A sheet of W$_2$MoTeS$_2$Se$_3$ was studied in DFT (PBE), where its ΔE$_{mix}$ vs. isostructural 2D W$_2$MoS$_3$Se$_3$ and 2D W$_2$MoTe$_3$Se$_3$ equals 1.416 meV per atom.